First-principles data

Crystal  Space group  System  Method  Remark  Energy of substitution [eV]
NbIr  P4/mmm  Ni substituting for Ir, 1 in 16  HSE  -  0.94
FeCoAl2  P4/mmm, No. 123  Pt_{Co}, 1 in 8  GGA-PBEsol  -  -0.90
Ca6IrAg5  C2/m  Cd substituting for Ag (next to 8 Ca), 1 in 15  r²SCAN  -  0.07
Pt2Ge  P31m, No. 157  Na_{Ge} (site 1 of 2), 1 in 9  N12  doubtful: it includes the strain energy of another functional's geometry  3.23
rock-salt ZrC  Fm-3m  Nb substituting for Zr, 1 in 16  OFR2  doubtful: it includes the strain energy of another functional's geometry  0.54
Pb5SnTe6  P2/m, No. 10  Sb_{Te} (site 2 of 4), 1 in 12  HSE  doubtful: it includes the strain energy of another functional's geometry  1.35
Ce3TiSb5  P63/mcm, No. 193  Bi_{Sb} (8-fold site), 1 in 20  r²SCAN  doubtful: it includes the strain energy of another functional's geometry  -0.76
SnAsTe3  -  Pb_{As} in a sheet, 1 in 7  r2SCAN+SOC  doubtful: it includes the strain energy of another functional's geometry  -0.73
SrCu3Si2  P63/mmc  Al substituting for Si, 1 in 12  PET-OMat-S (machine-learned potential)  -  0.00
HfW2RuO8  Cmm2, No. 35  Cl_{O} (site 1 of 4), 1 in 16  AM05  doubtful: it includes the strain energy of another functional's geometry  2.97
4H-zinc sulfide  -  Sn_{Zn} (site 2 of 2), 1 in 16  r²SCAN  -  2.76
VMo2NbSe8  P-6m2  Cl substituting for Se (site 4 of 4), 1 in 24  r²SCAN  doubtful: it includes the strain energy of another functional's geometry  -1.08
Ru3AuAl4  Pmmm, No. 47  Co_{Ru} (14-fold site), 1 in 12  SCAN+rVV10  -  0.83
TiO2-II  Pbcn  Ba substituting for Ti, 1 in 16  r2SCAN+D3(BJ)-ATM  -  6.70
arsenic triselenide (As2Se3)  C2/m, No. 12  Ti_{As} (3-fold site), 1 in 12  r²SCAN  doubtful: it includes the strain energy of another functional's geometry  -2.30
CaSc2MoO6  R3, No. 146  H_{O} (4-fold site), 1 in 24  r2SCAN+rVV10  doubtful: it includes the strain energy of another functional's geometry  3.83